When LiMgI3 (#148) is calculated with r²SCAN+rVV10, the formation energy is -1.25 eV/atom. When interstitial H in Ba4Bi2Te (I-42d) is calculated with r²SCAN+rVV10, against HSE06's band edges, the defect's donor level, below the conduction-band bottom is 1.11 eV, the interstitial hydrogen's acceptor level above the valence-band top is 0.34 eV and the defect's deepest level, from the nearer band edge is 0.34 eV. We ran our DFT code (PBE-D3) on CHA-type SiO2 with 12 S bridges and found that its refractive index is 1.671, its static permittivity is 4.32 and its density is 1.76 g/cm³. We ran our DFT code (PBEsol) on SiC: 4H-SiC with 1 C and 2 N added, structure 076c9a and found that its energy from the start is 0.21 eV. We ran HSE06+D3 on Zn2HfTiN4 (#31) and found that its calculated band gap is 2.47 eV. We ran HSE06 hybrid DFT on Y2O2Te (yttrium oxytelluride) (#139) and found that its volume is 19.1 Å³/atom. When Mg2Pt2BiSb (#122) is calculated with r2SCAN meta-GGA, the density is 9.83 g/cm³, the energy above competing phases is 7 meV/atom, the cohesive energy is 3.96 eV/atom and the states at Fermi level is 0.47 per eV per atom. We ran r2SCAN meta-GGA on Rb4CuCl5 (#12) and found that its electronic permittivity by r2SCAN is 2.34. When KBaP7 (#11) is calculated with r²SCAN+rVV10, the formation energy is -0.49 eV/atom. When the (100) surface of La3Ac (Pm-3m) is calculated with DFT (PBE), the surface energy is 0.69 J/m2. When the GaGeSe (0001) surface (#164) is calculated with r²SCAN+rVV10, the ionization energy is 5.05 eV. We ran our DFT code (PBEsol) on Al2O3: the α-Al2O3(0001) surface with 2 Al and 2 F added, and 1 O removed, structure a352d9 and found that its energy from the start is 0.00 eV. When Cs2SnCl4 (Fmm2) is calculated with r²SCAN+rVV10, the density is 3.36 g/cm³, the energy above competing phases is 31 meV/atom and the cohesive energy is 3.34 eV/atom. When the (100) surface of Pd6P (I4/mmm) is calculated with r2SCAN meta-GGA, the work function is 4.81 eV. When DyOs2SiC (#63) is calculated with r2SCAN meta-GGA, the density is 12.82 g/cm³, the energy above competing phases is -29 meV/atom and the states at Fermi level is 0.41 per eV per atom. We ran VASP (mBJ) on a 10 um, 1E16/cm3 doped 3C-C drift region and found that its breakdown voltage is 1560 V, its peak field at breakdown is 3.12 MV/cm and its field at which electrons ionise 10⁴ times per cm is 5.38 MV/cm.